With r2SCAN meta-GGA, we obtain for the (011) surface of BaZn2O3 (space group Immm) (remark: on (011), O next to Ba and Zn, H to O) a dissociative chemisorption energy of H$_{2}$O with neighbouring fragments, using the run's exchange-correlation functional of -1.33 eV.